Computed values

r2SCAN+rVV10//rev-vdW-DF2 gives the reaction chd* → cyclo[CH2CHCHCHCHCH]* + H* on Ru(0001) precovered with 1.3 dmpd per nm² (1.59 nm² cell, chd: 1,3-cyclohexadiene, dmpd: 2,4-dimethylpentadienyl) (remark: the same calculation in rev-vdW-DF2 missed its lab check on clean surfaces' barriers; any barrier to entering the layer is left out) a transition-state energy referenced to the vapor-phase reactant of -2.29 eV.

r2SCAN+rVV10//rev-vdW-DF2 gives the reaction Rh(C2H4)2(acac)* → Rh(C2H4)2* + acac* on Rh(111) precovered with 1.3 acac per nm² (1.57 nm² cell, acac: acetylacetonate) (remark: the same calculation in rev-vdW-DF2 missed its lab check on clean surfaces' barriers; any barrier to entering the layer is left out; the slab's lower magnetic state isn't used) a transition-state energy referenced to the vapor-phase reactant of -2.26 eV.

rev-vdW-DF2 predicts that the bond-breaking step HCOOH* → COOH* + hydrogen adatom on molybdenum (110) with a preadsorbed C₆H₆ density of 1.7 nm⁻² (supercell area of 1.75 nm²) (remark: this method missed its lab check on clean surfaces' barriers; the barrier may be too high, as the path starts above the reactants' lowest state; any barrier to entering the layer is left out) has a transition-state energy referenced to the vapor-phase reactant of -1.34 eV.

RPBE//rev-vdW-DF2 gives the surface reaction SiF₄_ads → SiF₃_ads + F_ads on single-crystal Ir(100) a transition-state energy referenced to the vapor-phase reactant of 1.34 eV.